DFT results

Task: estimate the r2SCAN+D4 result for CuGaI4 (space group I-4).
Answer: formation energy -0.46 eV per atom

Q: What does r2SCAN give for Cu1 F4 Ni1 (space group #109)?
A: The formation energy is -2.03 eV per atom.

Q: What does PBE give for Gd6 S11 (space group #5)?
A: The formation energy is -1.79 eV per atom.

Task: estimate the r2SCAN result for Ce3 N3 Ni2 Si2 (space group #139).
Answer: formation energy -1.31 eV per atom

Task: estimate the r2SCAN result for Al1 Bi1 Mg2 Se5 (space group #156).
Answer: formation energy -1.04 eV per atom

Task: estimate the r2SCAN result for Ca5 Ge6 Pd6 (space group #229).
Answer: formation energy -0.82 eV per atom

Task: estimate the r2SCAN result for Fe1 Ni1 P1 (space group #129).
Answer: formation energy -0.41 eV per atom

Q: What does r2SCAN give for Sr2Bi2Fe4O11 (space group Amm2)?
A: The formation energy is -1.90 eV per atom.

Task: estimate the r2SCAN+U result for AgMnF6 (space group P2/c).
Answer: formation energy -2.04 eV per atom

Task: estimate the r2SCAN result for Mn5FeC3 (space group Cm).
Answer: formation energy -0.02 eV per atom

Q: What does r2SCAN give for vanadium dioxide (space group #74) (spin-restricted)?
A: The formation energy is -2.51 eV per atom.
In experiments on V2O4 (alpha, P21/c), the formation enthalpy is -1427.2 kJ/mol (298 K).

Q: What does r2SCAN give for In2 Li2 Mg1 Pd3 (space group #6)?
A: The formation energy is -0.57 eV per atom.

Task: estimate the r2SCAN+rVV10 result for CsNaCoI4 (space group P21).
Answer: formation energy -1.04 eV per atom

Task: estimate the PBE result for sodium carbide (space group #142).
Answer: formation energy 0.22 eV per atom
Experimentally, it has a formation enthalpy of 17.16 kJ/mol for Na2C2, or 0.04446 eV/atom (298 K).

Q: What does r2SCAN give for Cs3PaO4 (space group Pmmm)?
A: The formation energy is -2.50 eV per atom.

Task: estimate the r2SCAN result for Pt1 S1 Se1 (space group #156).
Answer: formation energy -0.44 eV per atom

Q: What does r2SCAN+U give for Ni1 O6 Rh1 Sr2 (space group #225)?
A: The formation energy is -1.90 eV per atom.

Q: What does r2SCAN+rVV10 give for C15 HfW2?
A: The formation energy is -0.16 eV per atom.

Task: estimate the r2SCAN result for Zn2 Zr1 (space group #191).
Answer: formation energy -0.35 eV per atom
In experiments on Zn2 Zr1 (Fd-3m), the formation enthalpy is -148 kJ/mol (298 K).

Task: estimate the r2SCAN result for Ca1 O6 Sr1 Tc2 (space group #31).
Answer: formation energy -2.42 eV per atom

Task: estimate the r2SCAN+rVV10 result for Al1 Cl6 Y1 (space group #149).
Answer: formation energy -2.24 eV per atom

Task: estimate the r2SCAN result for Ca5 Cd1 Sn3 (space group #63).
Answer: formation energy -0.54 eV per atom

Task: estimate the r2SCAN result for Hf2 Zr1 (space group #189).
Answer: formation energy 0.01 eV per atom

Q: What does PBE give for Ga1 Mo4 Se8 (space group #44)?
A: The formation energy is -0.59 eV per atom.

Q: What does r2SCAN+rVV10 give for CsAlCl4 (space group I4/mcm)?
A: The formation energy is -2.09 eV per atom.

Task: estimate the PBE result for titanium disulfide (space group #12).
Answer: formation energy -1.24 eV per atom
Measurements on TiS2 (A (low-temperature solid), P-3m1) find a formation enthalpy of -407.1 kJ/mol, or -1.4064 eV/atom (298 K).

Q: What does r2SCAN give for Ba1 Rh2 Sb2 (space group #129) (spin-restricted)?
A: The formation energy is -0.78 eV per atom.

Q: What does r2SCAN+rVV10 give for F5 Pb1 Tl3 (space group #129)?
A: The formation energy is -2.08 eV per atom.

Q: What does r2SCAN give for Ir3 Ta1 (space group #194)?
A: The formation energy is -0.74 eV per atom.

Task: estimate the PBE+U result for Ba2 Fe1 O6 Sb1 (space group #65).
Answer: formation energy -2.35 eV per atom

Q: What does r2SCAN give for CsLi3(N3)4 (space group P-4)?
A: The formation energy is -0.09 eV per atom.

Task: estimate the PBE result for Be1 Cl4 In2 (space group #4).
Answer: formation energy -1.15 eV per atom